At the PBEsol on HSE06 geometries level, Mo on the In site complexed with interstitial F (Mo$_{In}$–F$_{i}$) in cubic indium oxide (charge 0, spin 1, on the In site with 6 O at a mean 2.19 Å, about C1 symmetry, nucleus: Mo with 6 O at 1.96 to 2.17 Å and 1 F at 2.07 Å, part of the defect and with the most spin) (remark: transition-metal guests' couplings missed their lab check; the orbital term is left out, and may be large) shows an isotropic ⁹⁵Mo hyperfine coupling a of 54.5 MHz and an anisotropic ⁹⁵Mo hyperfine constant b (A∥ = a + 2b) of -9.14 MHz.
According to PBEsol on HSE06 geometries, a substitutional Mo impurity (MoC) in cubic diamond (carbon) (charge -1, spin 1/2, about D2d symmetry, nucleus: Mo with 12 C at 1.86 to 2.59 Å, part of the defect and with the most spin) (remark: transition-metal guests' couplings missed their lab check; the orbital term is left out, and may be large) has an isotropic ⁹⁵Mo hyperfine coupling a of 30.0 MHz and an anisotropic ⁹⁵Mo hyperfine constant b (A∥ = a + 2b) of -23.5 MHz.